{"formula": "amorphous phase of In-Ga-Zn-O with 2:1:1 cation stoichiometry", "case": "In atom (bonded to 5 O; 3.49 Å from the defect) at an O vacancy (charge +2; the missing O was bonded to 4 In; nearest metals In at 2.1 Å, In at 2.2 Å, In at 2.6 Å, In at 2.9 Å and In at 3.5 Å)", "xc": "r²SCAN", "remark": "not checked against measurements; a learned potential made the glass; without the cell's charged background, about 0.2 eV higher per unit of positive charge; with the core hole its sign may differ", "initial-state In 1s binding-energy shift (relative to its element's mean in the defect-free film) [eV]": 0.02, "initial-state In 1s binding-energy shift (relative to the same atom without the defect) [eV]": 0.02}
{"formula": "amorphous InGaZnO4", "case": "In atom (with a share of the trapped electrons; neighbours O at 2.13, 2.26, 2.32, 2.33 and 2.60 Å; nearest metal In at 2.93 Å; 2.01 Å from the defect) at an O vacancy holding one H (charge -1; as H on metal; the missing O was bonded to 2 In, 1 Ga and 1 Zn; nearest metals In at 1.6 Å, In at 2.0 Å, Zn at 2.2 Å, Ga at 3.3 Å and Ga at 3.4 Å)", "xc": "r²SCAN", "remark": "not checked against measurements; a learned potential made the glass; metals trap two of the electrons, and in HSE06 such forms are almost never as stable as charge +1; without the cell's charged background, about 0.2 eV higher per unit of positive charge; with the core hole its sign may differ", "initial-state In 1s binding-energy shift (relative to its element's mean in the defect-free film) [eV]": 0.03, "initial-state In 1s binding-energy shift (relative to the same atom without the defect) [eV]": 0.12}
{"formula": "amorphous In-Ga-Zn oxide (In:Ga:Zn = 10:1:1)", "case": "In atom (bonded to 5 O; 3.43 Å from the defect) at interstitial H (charge +1; as a hydroxyl; nearest metals In at 2.6 Å, In at 2.7 Å, In at 2.8 Å, Ga at 3.0 Å and In at 3.2 Å)", "xc": "r²SCAN", "remark": "not checked against measurements; a learned potential made the glass; without the cell's charged background, about 0.2 eV higher per unit of positive charge; with the core hole its sign may differ", "initial-state In 1s binding-energy shift (relative to its element's mean in the defect-free film) [eV]": 0.06, "initial-state In 1s binding-energy shift (relative to the same atom without the defect) [eV]": 0.14}
{"formula": "amorphous In2O3", "case": "In atom (bonded to 6 O; 3.24 Å from the defect) at interstitial H (charge -1; as a hydroxyl; nearest metals In at 2.7 Å, In at 2.8 Å, In at 2.9 Å, In at 3.0 Å and In at 3.1 Å)", "xc": "r²SCAN", "remark": "not checked against measurements; a learned potential made the glass; it may ionize in a larger cell; metals trap two of the electrons, and in HSE06 such forms are almost never as stable as charge +1; without the cell's charged background, about 0.2 eV higher per unit of positive charge; with the core hole its sign may differ", "initial-state In 1s binding-energy shift (relative to its element's mean in the defect-free film) [eV]": -0.22, "initial-state In 1s binding-energy shift (relative to the same atom without the defect) [eV]": 0.06}